{"formula": "low-cristobalite SiO2 (101) facet terminated by single silanols at 4.9/nm²", "case": "O atom (in C8H24GeO2SbSi2; bonded to C and Ge; accepting an H bond from O; one of 2 alike) of the adsorbed product of the step O-Ge(OMe)3* + Sb(SiMe3)3 → O-Ge(OMe)2(Sb(SiMe3)2)* + SiMe3(OMe) (earlier: Ge(OMe)4 binds at O-H and loses OMe as MeOH), adsorption density 0.61 nm⁻²", "xc": "r2SCAN ΔSCF on r2SCAN+rVV10 geometries", "remark": "not checked against measurements; the product may have lower forms; less sure, as electrons probably drifted into a level that the hole pulls down", "core-level O 1s binding-energy shift (relative to O bonded to C and Ge in gaseous Ge(OMe)4) [eV]": -0.22, "final-state (screening) part of the O 1s shift (relative to O bonded to C and Ge in gaseous Ge(OMe)4) [eV]": -1.16}
{"formula": "amorphous In-Ga oxide (In:Ga = 3:1)", "case": "O atom (neighbours In at 2.05 Å (which has 4 O), In at 2.12 Å (6 O), In at 2.15 Å (6 O); 2.65 Å from the defect) at interstitial H (charge -1; as H on metal; nearest metals In at 2.0 Å, In at 2.1 Å, In at 2.1 Å, In at 2.4 Å and In at 4.0 Å)", "xc": "LAK ΔSCF on r2SCAN geometries", "remark": "not checked against measurements; a learned potential made the glass; usually not the lowest form at this charge; without the cell's charged background, about 0.2 eV higher per unit of positive charge", "XPS chemical shift ΔE_b of the O 1s level relative to its mean in the defect-free film [eV]": -0.13}
{"formula": "amorphous indium gallium zinc oxide with an atomic ratio of In:Ga:Zn = 3:1:1", "case": "O atom (of a hydroxyl; neighbours Zn at 2.01 Å (which has 4 O), Zn at 2.13 Å (4 O), In at 2.28 Å (5 O); H at 1.031 Å; 1.03 Å from the defect) at interstitial H (charge -1; as a hydroxyl; nearest metals Zn at 2.3 Å, In at 2.5 Å, Zn at 2.5 Å, In at 2.7 Å and In at 3.0 Å)", "xc": "LAK ΔSCF on r2SCAN geometries", "remark": "a learned potential made the glass; metals trap two of the electrons, and in HSE06 such forms are almost never as stable as charge +1; without the cell's charged background, about 0.2 eV higher per unit of positive charge", "XPS chemical shift ΔE_b of the O 1s level relative to its mean in the defect-free film [eV]": 0.66}
{"formula": "Si(110)/SiO2/HfO2 stack", "case": "O atom (bonded to 4 Hf at 2.03 to 2.77 Å; 2.6 Å from the defect's centre; 1.1 Å into the amorphous HfO2 from the SiO2/HfO2 interface nearest the channel's upper face) at an O vacancy (charge 0; 1.5 Å into the amorphous HfO2 from the SiO2/HfO2 interface nearest the channel's upper face) in a stack", "xc": "r2SCAN ΔSCF on HSE06 geometries", "remark": "atoms' shifts narrowly missed their lab check; one small model of the interface", "ΔBE (O 1s, same atom, with defect minus without) [eV]": 0.09}
{"formula": "hydroxyl-covered monoclinic ZrO2(-111) with a bridging OH density of 4.5 × 10¹⁴ cm⁻²", "case": "O atom (bonded to C, and to Zr of the surface; one of 2 alike) of intact adsorbed CO2, adsorption density 0.75 nm⁻²", "xc": "HSE06 ΔSCF on r2SCAN+rVV10 geometries", "remark": "not checked against measurements; a bond of the surface opens", "O 1s binding energy shift relative to O bonded to C in gas-phase CO2 [eV]": -4.85}
{"formula": "F-terminated monoclinic HfO2(001) (7.6 bridging F/nm²)", "case": "O atom (bonded to Ru, and to Hf of the surface) of intact adsorbed RuO4, adsorption density 0.95 nm⁻²", "xc": "PBEsol ΔSCF on r2SCAN+rVV10 geometries", "remark": "not checked against measurements; one of several forms of this termination; the surface is metastable, as it has a lower form; less sure, as electrons probably drifted into a level that the hole pulls down", "O 1s binding energy shift relative to O bonded to Ru in gas-phase RuO4 [eV]": -1.10}
{"formula": "uncovered (111) face of platinum", "case": "O atom (bonded to H and C) of intact adsorbed HCOOH, adsorption density 0.94 nm⁻²", "xc": "r2SCAN ΔSCF on r2SCAN+rVV10 geometries", "remark": "not checked against measurements", "O 1s BE shift (adsorbate-free surface WF added, ref. O bound to H and C in HCOOH gas) [eV]": -1.91, "initial-state part of the O 1s shift (relative to O bonded to H and C in gaseous HCOOH, after adding the adsorbate-free surface's work function) [eV]": 1.26, "final-state (screening) part of the O 1s shift (relative to O bonded to H and C in gaseous HCOOH, after adding the adsorbate-free surface's work function) [eV]": -3.17}
{"formula": "α-Al2O3", "sg": "R-3c", "case": "nearest-neighbor V_O–Hf_Al pair, charge +1, atom: O with 3 Al at 1.86 to 1.99 Å and 1 Hf at 1.99 Å, 2.0 Å from the defect", "xc": "r2SCAN ΔSCF", "remark": "such values missed their lab check", "O 1s XPS chemical shift relative to the defect-free host [eV]": 0.61, "initial-state contribution to the O 1s core-level shift relative to the perfect crystal [eV]": 0.86, "final-state term of the O 1s CLS (referenced to the defect-free bulk) [eV]": -0.25}
{"formula": "amorphous In-Zn-O with In:Zn = 1:5", "case": "hydroxyl's O at interstitial H (charge -1; with two electrons trapped on metals)", "xc": "HSE06 ΔSCF on r2SCAN geometries", "remark": "a learned potential made the glass; without the cell's charged background, about 0.2 eV higher per unit of positive charge; most sites may ionize in a larger cell; some sites include a lasting rearrangement of the glass; most sites are probably less stable than at charge +1", "avg. ΔBE(O 1s) (24 sites, vs. mean O BE of the defect-free film) [eV]": 1.10, "O 1s BE shift vs. the defect-free film's O mean (lowest of 24 sites) [eV]": 0.09, "maximum ΔE_B(O 1s) over 24 sites, referenced to the mean for O in the defect-free film [eV]": 1.94, "average O 1s binding energy of the 8 sites bonded to 1 In and 2 Zn minus the average for O in the defect-free film [eV]": 1.25, "ΔE_B(O 1s) relative to the O average in the defect-free film (mean of the 3 sites coordinated to 2 Zn) [eV]": 0.63, "ΔE_B(O 1s) relative to the O average in the defect-free film (mean of the 11 sites coordinated to 3 Zn) [eV]": 1.20}
{"formula": "HfO2/SiO2 bilayer on (001)-oriented Si0.75Ge0.25 epitaxially strained to the Si lattice", "case": "O atom (bonded to 2 Si at 1.61 to 1.64 Å with an angle of 132°; 4.2 Å from the defect's centre; 0.8 Å into the amorphous SiO2 from the Si0.75Ge0.25/SiO2 interface at the channel's upper face) at a Si vacancy with added 2 H (charge -1; spin moment 1 μB; 2.5 Å into the Si0.75Ge0.25 from the Si0.75Ge0.25/SiO2 interface at the channel's upper face) in a stack", "xc": "HSE06 ΔSCF", "remark": "atoms' shifts narrowly missed their lab check; one small model of the interface; the alloy is an ordered stand-in; the mean of any spin-split line", "ΔBE (O 1s, same atom, with defect minus without) [eV]": -0.13}
{"formula": "rhombohedral perovskite LaAlO3", "case": "nearest-neighbor N_O–Hf_Al pair, charge +2, atom: O with 1 N at 1.55 Å, 1 Al at 1.87 Å and 4 La at 2.47 to 3.22 Å, 1.5 Å from the defect", "xc": "r2SCAN ΔSCF", "remark": "such values missed their lab check", "O 1s XPS chemical shift relative to the defect-free host [eV]": 2.44, "initial-state contribution to the O 1s core-level shift relative to the perfect crystal [eV]": 2.70, "final-state term of the O 1s CLS (referenced to the defect-free bulk) [eV]": -0.26}
{"formula": "hydroxyl-terminated hexagonal La2O3(0001) with a surface OH density of 10.0 nm⁻²", "case": "surface O atom (bonded to H and 2 La, and to Al of the adsorbate; 0.2 Å above the adsorbate-free surface's top heavy atom) beside the adsorbed product of the step O-AlCl2* + H2O → O-AlCl(OH)* + HCl (earlier: AlCl3 monomer binds at O-H and loses Cl as HCl), adsorption density 0.83 nm⁻²", "xc": "r2SCAN ΔSCF on r2SCAN+rVV10 geometries", "remark": "its lab check passed, but had no case like this; one of several forms of this termination; the surface is metastable, as it has a lower form; the substrate's O line converged slowly; the product may have lower forms; a little less sure, as it converged slowly", "binding energy offset of the oxygen 1s photoemission peak from the substrate's own peak [eV]": 3.68, "relaxation contribution to the O 1s chemical shift with respect to the substrate peak [eV]": 1.74}
{"formula": "glassy In2O3", "case": "O atom (of a hydroxyl; neighbours In at 2.14 Å (which has 5 O), In at 2.28 Å (5 O), In at 2.34 Å (6 O); H at 1.027 Å; 1.03 Å from the defect) at interstitial H (charge +1; as a hydroxyl; nearest metals In at 2.6 Å, In at 2.7 Å, In at 2.7 Å, In at 2.9 Å and In at 2.9 Å)", "xc": "LAK ΔSCF on r2SCAN geometries", "remark": "a learned potential made the glass; without the cell's charged background, about 0.2 eV higher per unit of positive charge", "XPS chemical shift ΔE_b of the O 1s level relative to its mean in the defect-free film [eV]": 1.33}
{"formula": "uncovered (111) face of rhodium", "case": "O atom (in Cl2MoO; bonded to Mo, and to Rh of the surface) of reacted MoOCl4 (split into Cl2MoO (on Rh) and 2 × Cl (on Rh)), adsorption density 1.01 nm⁻²", "xc": "RPBE ΔSCF on r2SCAN+rVV10 geometries", "remark": "not checked against measurements; other products may be lower", "O 1s binding energy shift relative to O bonded to Mo in gas-phase MoOCl4 (work function of the adsorbate-free surface added) [eV]": -3.67}
{"formula": "amorphous In-Zn-O with In:Zn = 5:1", "case": "O atom (of a hydroxyl; neighbours In at 2.09 Å (which has 5 O), In at 2.16 Å (6 O); H at 0.978 Å; 0.98 Å from the defect) at an O vacancy holding two H (charge +2; as one H on metal and a hydroxyl; the missing O was bonded to 2 In and 1 Zn; nearest metals Zn at 1.8 Å, In at 2.2 Å, In at 2.5 Å, In at 3.4 Å and In at 3.4 Å)", "xc": "r2SCAN ΔSCF", "remark": "a learned potential made the glass; without the cell's charged background, about 0.2 eV higher per unit of positive charge", "XPS chemical shift ΔE_b of the O 1s level relative to its mean in the defect-free film [eV]": 1.71}
{"formula": "o-Hf0.5Zr0.5O2(100) on a-SiO2", "case": "O atom (bonded to 1 Al at 1.74 Å and 1 Zr at 1.89 Å with an angle of 126°; bonded to the added Al; 0.5 Å into the orthorhombic Hf0.5Zr0.5O2 from the interface) at an O vacancy with 2 Al in place of Hf and Zr beside it (charge -2; 1.0 Å into the orthorhombic Hf0.5Zr0.5O2 from the interface) in a stack", "xc": "r2SCAN ΔSCF on HSE06 geometries", "remark": "atoms' shifts narrowly missed their lab check; one small model of the interface; the alloy is an ordered stand-in", "ΔBE (O 1s, same atom, with defect minus without) [eV]": -0.60}
{"formula": "bilayer of a-SiO2 on top of a-InGaZnO4", "case": "O atom (bonded to 1 Si at 1.64 Å and 2 In at 2.13 to 2.34 Å; 2.8 Å from the defect's centre; 0.1 Å into the amorphous SiO2 from the interface) at an O vacancy with added NH (charge 0; 1.6 Å into the amorphous InGaZnO4 from the interface) in a stack", "xc": "HSE06 ΔSCF", "remark": "atoms' shifts narrowly missed their lab check; one small model of the interface", "ΔBE (O 1s, same atom, with defect minus without) [eV]": -0.26}
{"formula": "rutile GeO2", "sg": "P42/mnm", "case": "Ga on Ge's site next to interstitial H, charge 0, atom: O with 1 H at 0.99 Å, 2 Ge at 1.98 to 2.01 Å and 1 Ga at 2.06 Å, 1.0 Å from the defect", "xc": "r2SCAN ΔSCF", "remark": "such values missed their lab check", "O 1s XPS chemical shift relative to the defect-free host [eV]": 1.69, "initial-state contribution to the O 1s core-level shift relative to the perfect crystal [eV]": 1.36, "final-state term of the O 1s CLS (referenced to the defect-free bulk) [eV]": 0.33}
{"formula": "bilayer of a-ZrO2 on top of a-SiO2", "case": "O atom (bonded to 3 Zr at 1.97 to 2.17 Å; 3.3 Å from the defect's centre; 1.5 Å into the amorphous ZrO2 from the interface) at an O vacancy (charge 0; 2.8 Å into the amorphous ZrO2 from the interface) in a stack", "xc": "r2SCAN ΔSCF on HSE06 geometries", "remark": "atoms' shifts narrowly missed their lab check; one small model of the interface; includes a wider rearrangement of the stack; atoms move off their sites", "E_B − ⟨E_B⟩ for O 1s (average taken inside the amorphous ZrO2 without the defect) [eV]": 0.06}
{"formula": "amorphous In-Zn-O with In:Zn = 1:1", "case": "O atom (of a hydroxyl; neighbours Zn at 1.98 Å (which has 4 O), In at 2.15 Å (5 O), Zn at 2.20 Å (4 O); H at 1.004 Å; 1.0 Å from the defect) at interstitial H (charge +1; as a hydroxyl; nearest metals Zn at 2.5 Å, Zn at 2.5 Å, In at 2.6 Å, Zn at 2.9 Å and Zn at 2.9 Å)", "xc": "LAK ΔSCF on r2SCAN geometries", "remark": "a learned potential made the glass; without the cell's charged background, about 0.2 eV higher per unit of positive charge", "XPS chemical shift ΔE_b of the O 1s level relative to its mean in the defect-free film [eV]": 2.00}
{"formula": "amorphous InGaZnO4 of low density (5.53 g/cm³)", "case": "O atom (neighbours Ga at 1.91 Å (which has 4 O), Zn at 1.98 Å (4 O), Zn at 2.12 Å (4 O), Zn at 2.13 Å (5 O); 2.46 Å from the defect) at an O vacancy (charge +2; the missing O was bonded to 1 In, 1 Ga and 2 Zn; nearest metals Zn at 1.5 Å, Ga at 2.3 Å, In at 2.4 Å, Ga at 3.2 Å and Zn at 3.3 Å)", "xc": "HSE06 ΔSCF on r2SCAN geometries", "remark": "not checked against measurements; a learned potential made the glass; without the cell's charged background, about 0.2 eV higher per unit of positive charge", "XPS chemical shift ΔE_b of the O 1s level relative to its mean in the defect-free film [eV]": 0.31}
{"formula": "monoclinic HfO2(010) sandwiched between W(110) electrodes with 5.6 additional O atoms/nm²", "case": "O atom (bonded to 1 W at 1.96 Å and 2 Hf at 2.04 to 2.36 Å; 2.4 Å from the defect's centre; 2.2 Å into the monoclinic HfO2(010) from the electrode's outer plane) at interstitial O (1.3 Å outside the electrode's outer plane) in a stack", "xc": "LAK ΔSCF on r2SCAN geometries", "remark": "atoms' shifts narrowly missed their lab check; one small model of the interface; the shift's zero is unsure by a few tenths of an eV", "binding-energy shift of the O 1s photoelectron line from its mean position in defect-free m-HfO2(010) at 3–5.5 Å from the metal [eV]": -1.10}
{"formula": "bare cubic TaN(100), distorted", "case": "O atom (bonded to H, and to Ta of the surface) of intact adsorbed OH, coverage 0.65 per nm²", "xc": "RPBE ΔSCF on r2SCAN+rVV10 geometries", "remark": "not checked against measurements; the thin slab distorts; the surface is metastable, as it has a lower form; the slab is probably too thin, so it may be 0.4 eV off", "XPS chemical shift of O 1s vs. O bonded to 2 H in H2O(g) (adsorbate-free surface work function added) [eV]": -5.36}
{"formula": "amorphous indium gallium zinc oxide with an atomic ratio of In:Ga:Zn = 2:1:3", "case": "O atom (neighbours Zn at 2.03 Å (which has 4 O), In at 2.10 Å (5 O), Zn at 2.17 Å (5 O), In at 2.17 Å (6 O); 3.36 Å from the defect) at an O vacancy (charge 0; the missing O was bonded to 2 In and 2 Zn; nearest metals Zn at 1.4 Å, In at 1.8 Å, Zn at 1.9 Å, In at 2.5 Å and In at 3.5 Å)", "xc": "HSE06 ΔSCF on r2SCAN geometries", "remark": "not checked against measurements; a learned potential made the glass", "XPS chemical shift ΔE_b of the O 1s level relative to its mean in the defect-free film [eV]": -0.36}
{"formula": "amorphous HfO2 on single-layer WS2", "case": "O atom (bonded to 3 Hf at 2.02 to 2.13 Å; 1.8 Å from the defect's centre; 3.3 Å into the amorphous HfO2 from the interface) at an O vacancy (charge +2; 4.2 Å into the amorphous HfO2 from the interface) in a stack", "xc": "r2SCAN ΔSCF on HSE06+D3(BJ) geometries", "remark": "atoms' shifts narrowly missed their lab check; one small model of the interface", "E_B − ⟨E_B⟩ for O 1s (average taken inside the amorphous HfO2 without the defect) [eV]": 0.92}
{"formula": "amorphous Ga-Zn-O with Ga:Zn = 1:5", "case": "O atom (neighbours Zn at 1.96 Å (which has 4 O), Zn at 1.97 Å (4 O), Zn at 2.04 Å (4 O), Zn at 2.05 Å (4 O)), defect-free, melt-quenched sample 6", "xc": "r2SCAN ΔSCF", "remark": "not checked against measurements; a learned potential made the glass", "XPS chemical shift ΔE_b of the O 1s level relative to its mean in the defect-free film [eV]": 0.43}
{"formula": "(110)Si/SiO2 structure", "case": "O atom (bonded to 3 Si at 1.75 to 1.81 Å; 2.5 Å from the defect's centre; 0.4 Å into the Si from the interface) at interstitial H (charge +1; 0.1 Å into the amorphous SiO2 from the interface) in a stack", "xc": "r2SCAN ΔSCF on HSE06 geometries", "remark": "atoms' shifts narrowly missed their lab check; one small model of the interface; includes this model's interface dipole", "E_B − ⟨E_B⟩ for O 1s (average taken inside the amorphous SiO2 without the defect) [eV]": 1.11}
{"formula": "amorphous Ga-Zn oxide (Ga:Zn = 5:1)", "case": "O atom (neighbours Ga at 1.87 Å (which has 4 O), Ga at 1.89 Å (4 O), Ga at 1.91 Å (4 O)), defect-free, quenched sample 6", "xc": "LAK ΔSCF on r2SCAN geometries", "remark": "not checked against measurements; a learned potential made the glass", "XPS chemical shift ΔE_b of the O 1s level relative to its mean in the defect-free film [eV]": 0.87}
{"formula": "amorphous In-Zn-O with In:Zn = 2:1", "case": "O atom (neighbours Zn at 1.98 Å (which has 4 O), In at 2.09 Å (4 O), In at 2.18 Å (6 O), In at 2.23 Å (6 O); 3.18 Å from the defect) at an O vacancy holding one H (charge +1; as H on metal; the missing O was bonded to 3 In and 1 Zn; nearest metals In at 2.1 Å, Zn at 2.4 Å, In at 2.6 Å, In at 2.7 Å and In at 3.0 Å)", "xc": "LAK ΔSCF on r2SCAN geometries", "remark": "not checked against measurements; a learned potential made the glass; includes a lasting rearrangement of the glass; without the cell's charged background, about 0.2 eV higher per unit of positive charge", "XPS chemical shift ΔE_b of the O 1s level relative to its mean in the defect-free film [eV]": 0.53}
{"formula": "fluorinated wurtzite ZnO(10-10), with 11.9 F per nm²", "case": "O atom (bonded to H and C, and to Zn of the surface; donating an H bond to O) of intact adsorbed EtOH, coverage 0.75 per nm²", "xc": "PBEsol ΔSCF on r2SCAN+rVV10 geometries", "remark": "not checked against measurements; the surface is metastable, as it has a lower form", "O 1s CLS vs. O bonded to H and C in gas-phase ethanol [eV]": -0.11}
{"formula": "bilayer of a-Al2O3 on top of a-In3GaZn2O8", "case": "O atom (bonded to 2 Al at 1.75 to 1.91 Å and 1 In at 2.21 Å; 2.5 Å from the defect's centre; 0.9 Å into the amorphous Al2O3 from the interface) at an O vacancy (charge 0; 0.1 Å into the amorphous In3GaZn2O8 from the interface) in a stack", "xc": "r2SCAN ΔSCF on HSE06 geometries", "remark": "atoms' shifts narrowly missed their lab check; one small model of the interface; not converged with the cell's size", "E_B − ⟨E_B⟩ for O 1s (average taken inside the amorphous Al2O3 without the defect) [eV]": -0.52}
{"formula": "amorphous HfO2 on single-layer MoS2", "case": "O atom (bonded to 3 Hf at 2.15 to 2.31 Å; 0.0 Å from the defect's centre; 2.0 Å into the amorphous HfO2 from the interface) at an O dangling bond (backed by three Hf) (charge -1; 2.0 Å into the amorphous HfO2 from the interface) in a stack", "xc": "HSE06 ΔSCF on HSE06+D3(BJ) geometries", "remark": "atoms' shifts narrowly missed their lab check; one small model of the interface", "E_B − ⟨E_B⟩ for O 1s (average taken inside the amorphous HfO2 without the defect) [eV]": -0.71}